Computed values

1. Al2SiO5 [Pbam]: DFT-r2SCAN ρ 3.34 g/cm3, formation energy ΔEcp relative to the most competing phases 196 meV/atom, E_coh per atom 6.27 eV atom⁻¹; vs observed: Al2SiO5 (andalusite, Pnnm): density 3.17 g/cm³ (from specific gravity)
2. Ni2InAlO5 [C2/m]: r2SCAN+U ρ 5.98 g/cm3, formation energy ΔEcp relative to the most competing phases 65 meV/atom